[HSE06+D3(BJ)] tantalum(IV) sulfide in No. 166, Ag replacing Ta (AgTa), 1 in 8: density of states within about 0.4 eV of the Fermi level = 0.357 states/eV per atom